Simulation summary

optB88-vdW gives tetragonal C₈NbSi₇ [P4̄m2] a DOS near EF (about ±0.4 eV) of 0.271 states/eV per atom.

r2SCAN+SOC gives In_{Sb}⁰ (site 3 of 3) in trigonal AlAsIn₃Sb₃ [P3m1] (calculated in a cell of 32 atoms) a DOS near EF (about ±0.4 eV) of 0.136 states/eV per atom.

DFT (r2SCAN) gives trigonal Cu₇Ni₅ [P3m1] a DOS near EF (about ±0.4 eV) of 0.709 states/eV per atom and a largest on-site spin moment of 0.743 μ_B.

DFT (r2SCAN) gives Va_{Sn}⁰ in tetragonal Ge₃Sn₂ [I4₁] (calculated in a cell of 30 atoms) a DOS near EF (about ±0.4 eV) of 0.238 states/eV per atom.

optB88-vdW gives Va_{Mo}⁰ in tetragonal Ge₄MoSi₄W₃ [P4mm] (calculated in a cell of 48 atoms) a DOS near EF (about ±0.4 eV) of 0.216 states/eV per atom.

DFT (r2SCAN) gives tetragonal Ge₄Ni₃TiY₂ [P4̄m2] a DOS near EF (about ±0.4 eV) of 0.463 states/eV per atom.

DFT (r2SCAN) predicts that Ni_{Cr} in C11b AlCr₂ (on 1 of 18 sublattice sites) has a DOS near EF (about ±0.4 eV) of 0.660 states/eV per atom.

DFT (PBEsol) predicts that Al substituting for Sn (6-fold site) in CuCo2Sn2 [Pmma] (12.5% Al) has a DOS near EF (about ±0.4 eV) of 0.723 states/eV per atom, a spin polarization near the Fermi level of -11.73 %, a total spin magnetic moment of the cell of 2.419 μ_B and a largest on-site spin moment of 0.411 μ_B.

optPBE-vdW predicts that Caᵢ⁰ in trigonal CaCuSn [P31m] (calculated in a cell of 27 atoms) has a DOS near EF (about ±0.4 eV) of 0.463 states/eV per atom.

rVV10 predicts that InBi4Te7 [P-3m1] has a DOS near EF (about ±0.4 eV) of 0.249 states/eV per atom, a Hill shear modulus of 15.75 GPa, an isotropic Young's modulus in the Voigt–Reuss–Hill (VRH) scheme of 41.07 GPa, a c11 of 58.66 GPa, a c12 of 23.79 GPa and a c13 of 26.66 GPa.

optPBE-vdW gives Fe_{Ge}⁰ (site 2 of 3) in hexagonal Fe₆Ge₆Zr [P6/mmm] (calculated in a cell of 39 atoms) (remark: not the ground state) a DOS near EF (about ±0.4 eV) of 0.977 states/eV per atom, a spin polarization near the Fermi level of -35.79 %, a total spin magnetic moment of the cell of 27.23 μ_B and a largest on-site spin moment of 2.700 μ_B.

r2SCAN+SOC predicts that monoclinic HfPTe [C2/m] has a DOS near EF (about ±0.4 eV) of 0.134 states/eV per atom.

DFT (r2SCAN) predicts that Va_{C}⁰ (next to 2 Ta and 4 Ti) in tetragonal C₂TaTi [P4/mmm] (calculated in a cell of 32 atoms) (remark: doubtful) has a DOS near EF (about ±0.4 eV) of 0.286 states/eV per atom.

DFT (PBEsol) gives Sn_{Cd} in CsCl-type CdTm (on 1 of 16 sublattice sites) a DOS near EF (about ±0.4 eV) of 3.808 states/eV per atom, a spin polarization near the Fermi level of -84.11 %, a total spin magnetic moment of the cell of 20.71 μ_B and a largest on-site spin moment of 1.299 μ_B.

DFT (r2SCAN) predicts that hexagonal CuGe₂La₂Pd [P6̄m2] has a DOS near EF (about ±0.4 eV) of 0.578 states/eV per atom.

hybrid DFT (HSE06) predicts that Va_{P}⁰ (4-fold site) in triclinic Cu₂P₃Y₂ [P1̄] (calculated in a cell of 28 atoms) has a DOS near EF (about ±0.4 eV) of 0.129 states/eV per atom.

hybrid DFT (HSE06) gives Srᵢ⁰ in tetragonal GaMgPd₂Sr [I4̄m2] (calculated in a cell of 25 atoms) a DOS near EF (about ±0.4 eV) of 0.371 states/eV per atom.

DFT (PBEsol) gives Ta_{Cr} in monoclinic AuCrSe₄ [P2/m] (on 1 of 4 sublattice sites) (remark: doubtful: the moment doesn't fit the electron count, so bands are partly filled on this k-mesh) a DOS near EF (about ±0.4 eV) of 0.342 states/eV per atom, a spin polarization near the Fermi level of -0.60 %, a total spin magnetic moment of the cell of 2.796 μ_B and a largest on-site spin moment of 2.643 μ_B.

HSE12s predicts that tetragonal La₄PSSe₂ [I4/mmm] has a DOS near EF (about ±0.4 eV) of 0.381 states/eV per atom and a mixing energy relative to La₄PSe₃ and La₄PS₃ in the I4/mmm structure of 12.96 meV/atom.

hybrid DFT (HSE06) gives tetragonal Ge₂SiSr₅ [I4/mcm] a DOS near EF (about ±0.4 eV) of 0.343 states/eV per atom.

hybrid DFT (HSE06) gives a neutral Ta vacancy (site 3 of 3) in Ta3V4Sn [P4/mmm] (32-atom cell) a DOS near EF (about ±0.4 eV) of 0.808 states/eV per atom.

HSEsol gives a neutral Ca vacancy in CaMg4Rh [Pmma] (48-atom cell) a DOS near EF (about ±0.4 eV) of 0.442 states/eV per atom.

DFT (LDA) gives Cd_{Ti} in hexagonal CoSiTi [P6̄2m] (on 1 of 9 sublattice sites) (remark: doubtful: the average over energy may be far from the value at the Fermi level itself, and can even change the other way) a DOS near EF (about ±0.4 eV) of 0.744 states/eV per atom.

r2SCAN+D3(BJ) predicts that vanadium on the Ta site (next to 1 S and 5 Se) in monoclinic SSe₃TaW [Cm] (on 1 of 4 sublattice sites) has a DOS near EF (about ±0.4 eV) of 0.200 states/eV per atom, a spin polarization near the Fermi level of -4.44 %, a total spin magnetic moment of the cell of 1.944 μ_B and a largest on-site spin moment of 1.476 μ_B.